First-principles data

compound; space group; method; result
TaGe; F-43m; PBEsol; "crystal density 8.730 g/cm3; mean nearest-neighbour distance 2.502 Å; lattice constant a 5.778 Å; average distance from the Ta site to its 4 nearest neighbors 2.502 Å"
YAl2P; P6222; PBE; "crystal density 3.474 g/cm3; mean nearest-neighbour distance 2.566 Å; lattice constant a 5.699 Å; c-axis lattice parameter 8.864 Å; average distance from the Y site to its 12 nearest neighbors 3.273 Å"
ordered Zr₀.₅Hf₀.₅O₂; No. 115; PBEsol; "crystal density 8.433 g/cm3; mean nearest-neighbour distance 2.062 Å; lattice constant a 3.568 Å; c-axis lattice parameter 5.163 Å; average distance from the Hf site to its 4 nearest neighbors 2.057 Å"
MgHg5Se3Te3; P3m1; PBEsol; "crystal density 7.286 g/cm3; mean nearest-neighbour distance 2.692 Å; lattice constant a 4.456 Å; average distance from the Hg site to its 4 nearest neighbors 2.742 Å"